Calculated properties

ScWSi(102) in Pnma, #62 by DFT-r2SCAN → surface energy per unit area 2.33 J/m2
Ag2SiSe3 in Cmc21, (100) surface by DFT-r2SCAN → surface energy per unit area 0.12 J/m2
CoCdIn2(101) in P42/mnm, #136, ISPIN = 1 by RPBE → surface energy per unit area 0.68 J/m2
Fe2WO6(211) in P42/mnm, #136 by r²SCAN+U+rVV10 → surface energy per unit area 1.20 J/m2
NaBi3O4I2(113) in Amm2, #38 by DFT-r2SCAN → surface energy per unit area 0.43 J/m2
LaPd2Ga3(10-10) in P6/mmm, #191 by DFT-r2SCAN → surface energy per unit area 1.10 J/m2
SmNbN2(112) in Pnma, #62 by DFT-r2SCAN → surface energy per unit area 1.57 J/m2
Ti4NiBi2(110) in I4/mcm, #140, ISPIN = 1 by DFT-r2SCAN → surface energy per unit area 0.85 J/m2
BiMg4Ga7Sn4N16(101) in I-4, #82 by DFT-r2SCAN → surface energy per unit area 1.59 J/m2
Ba3Bi2MgO9(01-11) in P-3m1, #164 by r²SCAN+rVV10 → surface energy per unit area 1.22 J/m2
Sr3(AsO4)2 in R-3m, (01-18) surface by DFT-r2SCAN → surface energy per unit area 0.78 J/m2
Ba3MgRu2O9 in P63/mmc, (10-14) surface by DFT-r2SCAN → surface energy per unit area 1.17 J/m2